PBEsol (partly with r2SCAN force constants) + T-matrix and Boltzmann transport predicts that Re on the Si site (Re(Si)) in zinc-blende GeSi (modeled as ordered, q = -1 defects at 1E20/cm³, 300 K, single-mode relaxation-time approximation, no phonon scattering by electrons or holes) (remark: the same calculation in r2SCAN missed its lab check on dopants that give free carriers; the real, disordered material conducts heat much less well) has a phonon frequency (below which 50% of the heat is carried) of 1.3 THz and a phonon mean free path (below which 50% of the heat is carried) of 270 nm.
optB88-vdW//rev-vdW-DF2 gives the reaction Co(acac)3(g) + 15/2 H2(g) → Co(s) + 6 CO(g) + 9 CH4(g) (acac: acetylacetonate) (remark: this method missed its lab check, putting depositions too far uphill) an electronic reaction energy of 0.48 eV, a reaction free energy with each gas at 1 bar (200 °C) of -4.69 eV, a reaction free energy with each gas at 1 bar (300 °C) of -5.84 eV and a reaction free energy with each gas at 1 bar (400 °C) of -6.94 eV.
rev-vdW-DF2 on r2SCAN+rVV10 geometries predicts that the reaction Zr-O + H2O → Zr-OH + H-O of one molecule with one Zr-O bond in a-ZrSiO4 (breaking one 2.09 Å bond, chosen for its low saddle-point energy, between an attacked Zr with 5 O ligands and a leaving O linking 3 Zr at 98° and 149° to the bond) (remark: the same calculation in r2SCAN+rVV10 missed its lab check on reaction energies; a learned potential made the glass; other bonds change too; the search is unsure in glasses with a metal; the attacked bond doesn't fully break) has a reaction energy (from the free gas and the empty glass, negative if favourable) of -1.07 eV.
r2SCAN+rVV10 predicts that the reaction Ga* + F* + Hhfac(g) → Ga(hfac)* + HF(g) at a top Ga atom (originally bonded to 6 F) on GaF3(01-12) surface at a six-coordinate site (2.01 nm² surface cell) (remark: not checked against measurements) has a reaction energy of the ligand's uptake of -1.08 eV.
HSE06 on r2SCAN geometries gives an O atom (bonded to 3 In and 1 Zn; 3.09 Å from the defect) at interstitial H (charge -1; as H on metal; nearest metals In at 1.7 Å, Zn at 2.3 Å, Ga at 3.0 Å, In at 3.4 Å and In at 3.4 Å) in amorphous indium gallium zinc oxide with an atomic ratio of In:Ga:Zn = 2:1:1 (remark: such values missed their lab check; a learned potential made the glass; usually not the lowest form at this charge) a quadrupole coupling C_Q of ¹⁷O of -2.52 MHz.
r2SCAN meta-GGA gives boron arsenide (BAs) (space group F-43m) (tensile axis ∥ [110], all other σ_ij = 0) a true tensile stress (at 15% tensile strain) of 29.1 GPa, a true tensile stress (at 17.5% tensile strain) of 31.1 GPa, a true tensile stress (at 20% tensile strain) of 32.5 GPa, a true tensile stress (at 22.5% tensile strain) of 33.3 GPa, a true tensile stress (at 25% tensile strain) of 33.5 GPa and a true tensile stress (at 27.5% tensile strain) of 33.1 GPa.
ωB97M-V/C-PCM//B3LYP-D4 gives aqueous Si–N hydrolysis of the Si(NH2)2F-N(SiH3)2 cluster model of SiN_x with water as the attacking species (in neat water with 3 additional explicit waters, associative route) (remark: this method missed its lab check; probably overstates the barrier, as another protonated group would leave first; ωB97M-V's Si-N barriers are far below those from measured etch rates) a Gibbs energy barrier at 25 °C (largest rise from the reactants or any minimum reached first) of 73.2 kJ/mol and a log10 of the Eyring rate per bond in s⁻¹ (25 °C, in pure water) of 0.0.
r2SCAN molecular dynamics gives one impact of a neutral 5 eV Ar atom on graphite(0001) surface (target at 0 K, bombarded at 45° to the normal, line of incidence 1.26 and 0.43 Å from two C atoms in the top surface plane) (remark: one trajectory, not a mean) a greatest depth of the Ar (below the host's highest atom, negative above it) of -2.01 Å and a closest approach of the projectile to any C atom of 2.31 Å.
DFT (PBEsol) gives palladium at the coincidence-lattice interface between the (001) faces of Mo and TiN (areal solute density 1/0.79 nm⁻², commensurate 8:9 surface cells, θ = 45°, ε(TiN) = -0.7%, -0.7%) (remark: not checked against measurements; an idealized interface, with no sites tried inside the TiN) a segregation energy from a substitutional site in bulk Mo (negative if bound) (most stable site) of -2.52 eV.
r2SCAN meta-GGA gives Ca/Ta co-doped zinc-blende GaN (16.7% Ca and 8.33% Ta, as fractions of cation sites) (zero external stress, random alloy modelled by one Ga36Ca8Ta4N48 SQS) (remark: the same calculation in HSE06 missed its lab check) a theoretical band gap (counting any defect levels) of 1.02 eV.
transition-state theory on PBEsol with r2SCAN+rVV10's prefactor predicts that a single Au adatom at a close-packed step on vicinal Cu(100) (remark: the same calculation in r2SCAN+rVV10 missed its lab check on barriers; the prefactor is assumed, and may be tenfold off) has a rate per path of descending the step by exchange (25 °C) of 0.72 s⁻¹, a rate per path of descending the step by exchange (100 °C) of 230 s⁻¹, a rate per path of descending the step by exchange (250 °C) of 160000 s⁻¹ and a rate per path of descending the step by exchange (400 °C) of 6.3e+06 s⁻¹.
ωB97M-V/C-PCM//B3LYP-D4 gives Si–N bond cleavage in Si(NH2)3-N(CH3)2 (a cluster model of SiCN) by H3PO4 in aqueous solution (associative attack at 1 molar etchant, with 3 more water molecules included explicitly) (remark: this method missed its lab check) a Gibbs energy of the reactant complex relative to the separated reactants (25 °C) of -26.6 kJ/mol, a Gibbs energy of the first transition state relative to the separated reactants (Si-O forms and H transfer, 25 °C) of 11.2 kJ/mol, a Gibbs energy of the intermediate relative to the separated reactants (adduct, 25 °C) of -82.9 kJ/mol, a Gibbs energy of the second transition state relative to the separated reactants (Si-N breaks, 25 °C) of -35.4 kJ/mol and a Gibbs energy of the product complex relative to the separated reactants (25 °C) of -88.7 kJ/mol.